Formula	System	Functional	Remark	Result
aqueous ligand substitution [CoCl3(H2O)3] + Cl⁻ → [CoCl4(H2O)2]⁻ + H2O	-	r2SCAN-D4/SMD//B3LYP-D4 with no outer waters	the same calculation in ωB97M-V/SMD missed its lab check; the method's mean absolute error on like measurements is 8.8 log units; a closed shell was kept, though an open one is lower; a structure keeps a stray imaginary mode	log₁₀ K_bind (25 °C) 4.9
Mo(110)-(2×1) with 0.5 ML of O in threefold hollow sites	reacted HexSH (split into C6H13S (on Mo) and H (on Mo)), coverage 0.89 × 10¹⁴ cm⁻²	r2SCAN on r2SCAN+rVV10 geometries	other products may be lower	Φ_(surface+adsorbate) 4.32 eV
octafluorocyclobutane adsorbed on bare CoSi2(111), ending in a Si-Co-Si trilayer	intact molecule, surface coverage 0.91 nm^-2	r2SCAN+rVV10	-	total Bader charge summed over the adsorbate atoms, net of nuclear charge -0.06 e; work function shift upon adsorption -0.09 eV
a-Si3N4 with 4.3 NH2/nm² and 4.3 NH/nm²	reaction [C2H3O2]* + HfCp(NMe2)3 → NMe2* + [C2H3O2]Hf(C5H5)(NMe2)2 (HfCp(NMe2)3 = (cyclopentadienyl)tris(dimethylamido)hafnium) at a full inhibitor layer of acetic acid (bound by AcOH + NH2* → C2H3O2* + NH3; 4.3 per nm²), less one molecule per cell,, simulation cell cross-section 1.16 nm²	HSE06-D3(BJ)//r2SCAN+rVV10	not checked against measurements; its edge-sharing tetrahedra may be unusually reactive; one patch of a glass that a learned potential made; the separated products may be too high; the slab has a lower form	reaction energy between isolated reactants and isolated products -0.85 eV
Zn_Sn point defect in suspended monolayer SnO	-	rev-vdW-DF2	such values missed their lab check	transition level ε(-/0) measured from the VBM 2.75 eV; transition level ε(-/0) measured down from the CBM 0.30 eV; (0/-1) charge transition level relative to the vacuum level -2.83 eV
a-InGaZnO4	Ga atom (bonded to 4 O; 3.48 Å from the defect) at an O vacancy (charge +2; the missing O was bonded to 1 In, 2 Ga and 1 Zn; nearest metals Ga at 2.2 Å, Ga at 2.2 Å, In at 2.3 Å, Zn at 2.7 Å and In at 3.3 Å)	HSE06 on r2SCAN geometries	such values missed their lab check; a learned potential made the glass; the sign means little, as η is near 1	nuclear quadrupole coupling constant C_Q of ⁷¹Ga 14.7 MHz
a free-standing (011) film of 8 cation layers cut from polar orthorhombic (Pca21) ZrO2	polar axis c, with 1 HF taken up on each face per 38 Å² cell	PBEsol on r2SCAN+rVV10 geometries	not checked against measurements; includes the effect of the field from its faces' net charge; it may have no barrier to the lower form; only metastable	surface excess energy per unit area relative to the parent crystal and gaseous HF at 0 K, averaged over both sides 0.595 J m⁻²; ΔE vs. bulk m-phase (P21/c) and free HF at 0 K 227.9 meV per cation
Pca2_1 Hf0.5Zr0.5O2:(Ga,Sc) with 6.25% Ga and 6.25% Sc on the cation sublattice and 3.12% charge-compensating V_O on the O sublattice	zero stress, one Hf14Zr14Ga2Sc2O62 special quasirandom structure (SQS)	hybrid DFT (HSE06)	not checked against measurements; the polar phase is strongly distorted; a more distorted form of the stress-free polar phase is lower	mean electronic dielectric constant 4.43